HISS gives an O vacancy near the interface of amorphous Al2O3 on amorphous InGaZn4O7 (5.0 Å into the amorphous InGaZn4O7 from interface 1, at a site bonded to 1 Ga + 3 Zn) (remark: one site in one model; shallow levels aren't counted; includes a wider rearrangement of the stack; a lower structure may be missing) a stable charge with the Fermi level at the VBM of amorphous InGaZn4O7 of 2 e and a stable charge with the Fermi level at the CBM of amorphous InGaZn4O7 of 0.00 e.